Computed values

* HfZrO4 in I-4m2, (100) surface, 4.0 Å film: optB88-vdW calculated bandgap 4.21 eV
* face-centered cubic palladium (110), d_slab = 21.9 Å: PBEsol calculated bandgap 0.00 eV [expt.: bulk Pd (Fm-3m): band gap 0 eV (a metal, no gap)]
* monostrontium ruthenate (SrRuO3) in Pnma, (001) surface plane, d_slab = 11.2 Å: PBE calculated bandgap 0.00 eV [expt.: bulk SrRuO3 (Pnma): band gap 0 eV (a metal, no gap)]
* Cd4ZnSe3S2 in Cm: PBE calculated bandgap 0.80 eV